| formula | symmetry | system | functional | remark | result |
|---|---|---|---|---|---|
| AuCuInSn3 | P3m1, no. 156 | - | DFT (PBEsol) | - | density of states within about 0.4 eV of the Fermi level 0.381 states/eV per atom |
| LaIrCoP2 | I-4m2, no. 119 | - | PET-OMat-S (machine-learned potential) | - | elastic constant C44 10.53 GPa; Poisson's ratio (Hill average) 0.384 |
| RbKNaReO4 | I-4, no. 82 | - | r2SCAN meta-GGA | doubtful: the cell and its end members may not have kept one structure | energy of mixing from RbK2ReO4 and RbNa2ReO4 in the I-4 structure -13.95 meV/atom |
| Cs2RbMnO4 | Imm2, no. 44 | (100) slab, d_slab = 6.3 Å | HSE06 hybrid DFT | - | calculated band gap 2.6 eV |
| KOsF6 | R-3 | neutral F vacancy, 24-atom cell | MS2 | doubtful | calculated widest gap near the Fermi level 0.399 eV |
| CoNi | P-6m2, no. 187 | (11-20) slab, d_slab = 3.7 Å | PBEsol+DMFT | - | largest lasting moment of a d shell in the paramagnet 1.684 μB; largest instantaneous moment of a d shell 1.899 μB |
| L12 AuCu3 | Pm-3m | Pt substituting for Au, 1 in 8 | HSE06 hybrid DFT | - | density of states within about 0.4 eV of the Fermi level 0.210 states/eV per atom |
| ZnCd5S2SeTe3 | Cm, no. 8 | - | Stillinger-Weber (force field) | - | shear modulus (Hill average) 26.54 GPa; Young's modulus (Hill average) 68.11 GPa; highest zone-centre vibration of the computed cell 395.4 cm⁻¹; energy of mixing from Cd6S2SeTe3 and Zn6S2SeTe3 in the Cm structure 1.708 meV/atom; Poisson's ratio (Hill average) 0.283; longitudinal speed of sound in a polycrystal 3.973 km/s |
| ScRhAu2 | I4/mmm, no. 139 | (100) slab, d_slab = 9.7 Å | DFT (PBEsol) | - | calculated band gap 0.0 eV |
| Tl2MnCl2Br4 | I4/mmm, no. 139 | (101) slab, d_slab = 22.8 Å | r2SCAN meta-GGA | - | net magnetic moment 0.3 μB/atom |
| double perovskite La2NiTiO6 | - | (010) slab, d_slab = 8.3 Å | WC | doubtful: it includes the strain energy of another functional's geometry | surface energy 1.3 J/m2 |
| Ba3Cu2O5 | Immm, no. 71 | (010) slab, d_slab = 4.0 Å | HSE06 hybrid DFT | doubtful: it includes the strain energy of another functional's geometry | surface energy 0.7 J/m2 |
| WReS4 | P-1, no. 2 | - | TM | - | density of states within about 0.4 eV of the Fermi level 0.305 states/eV per atom |
| SrRhO6I | P312, no. 149 | (11-20) slab, d_slab = 10.4 Å | r²SCAN+rVV10 | - | surface energy 1.3 J/m2 |
| Hf2TaNb3C6 | P-3m1 | neutral Hf vacancy, 36-atom cell, from the pure elements | r²SCAN+SOC | doubtful: it includes the strain energy of another functional's geometry | formation energy 6.5 eV |
| Rb2PdF2Cl2 | Cmmm, no. 65 | neutral interstitial chlorine, 28-site supercell, all Δμ = 0 relative to the elemental phases | MACE-MPA-0 (machine-learned potential) | - | formation energy 0.0 eV |
| Ti4MoIr5 | P4/mmm, no. 123 | (101) slab, d_slab = 8.5 Å | r²SCAN+SOC | doubtful: it includes the strain energy of another functional's geometry | surface energy 2.7 J/m2 |
| AgCuAl3 | I4mm, no. 107 | (110) slab, d_slab = 5.9 Å | r²SCAN+D4 | - | density of states within about 0.2 eV of the Fermi level 0.473 states/eV per atom |
| CaZrIr2Al | I-4m2, no. 119 | - | MACE-MPA-0 (machine-learned potential) | - | formation energy -0.7 eV/atom |
| MgHfZrZn | P4mm, no. 99 | (110) slab, d_slab = 4.4 Å | HSE06 hybrid DFT | - | work function 3.6 eV |
| MgAgSn | F-43m, no. 216 | (110) slab, d_slab = 13.7 Å | r2SCAN meta-GGA | - | surface energy 0.8 J/m2 |
| BaFeO6I | P312, no. 149 | (11-20) slab, d_slab = 7.9 Å | HSE06 hybrid DFT | not the ground state | electron affinity 5.2 eV |
| PdAgF4 | C2/m, no. 12 | (100) slab, d_slab = 14.3 Å | r2SCAN meta-GGA | - | work function 6.6 eV |
| Ca5Au4Ge | P4/mmm, no. 123 | (101) slab, d_slab = 10.4 Å | r²SCAN+SOC | - | work function 3.3 eV |